* ThOsTe (F-43m, No. 216): r2SCAN net moment 0.00 μB per atom